| crystal | symmetry | case | theory | result |
|---|---|---|---|---|
| NbS2 | R-3m | (0001) plane strained biaxially by +2.4%, remaining dimensions unchanged | rev-vdW-DF2 | N(E) within ~0.2 eV of EF 0.710 states/eV per atom; avg. Fermi velocity vF 3.920 10⁵ m/s |
| Pd5Cu4 | I4/mmm | -2% biaxial strain in the (100) plane | DFT (PBEsol) | N(E) within ~0.2 eV of EF 0.785 states/eV per atom; E_strain 9.242 meV per atom; mean in-plane stress (negative in compression) -5.556 GPa |
| Mn3CuAl4 | Pmmm | +2.4% (001) biaxial strain | MS-B86bl | N(E) within ~0.2 eV of EF 0.571 states/eV per atom; spin polarization around the Fermi energy -49.16 %; maximum atom-resolved spin moment 2.775 Bohr magnetons |
| V3Co7 | C2/m | (100) plane strained biaxially by +1%, remaining dimensions unchanged | SCAN+rVV10 | N(E) within ~0.2 eV of EF 0.845 states/eV per atom |
| MgPd5Al4 | P4/mmm | -1% (100) biaxial strain | r2SCAN meta-GGA | N(E) within ~0.2 eV of EF 0.323 states/eV per atom; mean in-plane stress (negative in compression) -1.517 GPa |
| V2Rh3Pt | Cmmm | +4.5% shear strain between [010] and [001] | r2SCAN meta-GGA | N(E) within ~0.2 eV of EF 0.929 states/eV per atom; E_strain 11.52 meV per atom; shear stress τ 5.988 GPa |
| RhGa2Al6 | P-62m | - | SCAN | N(E) within ~0.2 eV of EF 0.265 states/eV per atom |
| α-NiS | P63/mmc | -2.25% (0001) biaxial strain | DFT-LDA | N(E) within ~0.2 eV of EF 0.631 states/eV per atom; E_strain 10.68 meV per atom; mean in-plane stress (negative in compression) -6.191 GPa |